Simulation summary

| crystal | symmetry | system | experimental value | functional | remark | result |
|---|---|---|---|---|---|---|
| CrSb2 | Pnn2 | uniaxial [100] strain of +1% | unstrained CrSb2 (loellingite, Pnnm): density 7.24 g/cm³ | PBEsol | - | lattice parameter a 6.006 Å; lattice parameter b 6.780 Å; c-axis length 3.241 Å; crystal density 7.435 g/cc; mean nearest-neighbour distance 2.659 Å; shortest center-to-vertex distance in the Cr coordination polyhedron 2.659 Å |
| Co3Pt4Cu | P4/mmm | - | - | HSE06 | - | calculated VBM–CBM gap 0.0 eV |
| Co3Pt2Cu | C2/m | - | - | SCAN+rVV10 | doubtful: it includes the strain energy of another functional's geometry | enthalpy of formation -0.1 eV atom⁻¹ |
| K3Ag2AuAs2 | C2/m | ε_biax = -1.2% in the (001) plane | - | r2SCAN | - | calculated VBM–CBM gap 1.1 eV |
| AgAlO2 | P63/mmc | - | - | PBEsol | doubtful: two programs disagree under PBEsol | harmonic average of the effective mass of holes over crystal directions 3.213 mₑ |
| PdPtSe2O6 | P-1 | uniaxially strained by -3% along [001], zero transverse strain | - | r2SCAN+rVV10 | - | harmonic average of the effective mass of holes over crystal directions 1.976 mₑ |
| Ba3Sr2Nb4O15 | P3m1 | - | - | PBEsol | - | mean atomic volume 14 Å^3/atom |
| Pb4Ge3Sn | Cmm2 | ε_biax = +2% in the (100) plane | - | HSE06 | - | calculated VBM–CBM gap 0.0 eV |